DFT results

1. InGaZnO4 in a low-density amorphous state at 5.53 g/cm³, O atom (neighbours Ga at 1.84 Å (which has 4 O), Ga at 1.86 Å (3 O), In at 2.30 Å (6 O); 2.48 Å from the defect) at an O vacancy (charge +1; the missing O was bonded to 2 Ga and 3 Zn; nearest metals Ga at 1.6 Å, Zn at 2.3 Å, Zn at 2.4 Å, Ga at 2.4 Å and Zn at 2.4 Å): DFT (r2SCAN) (remark: a learned potential made the glass; this form is never the stable one in HSE06) spin-up minus spin-down s-electron count in the atomic PAW sphere 0.006 electrons, l = 1 projected spin population in the atom's PAW augmentation sphere 0.059 electrons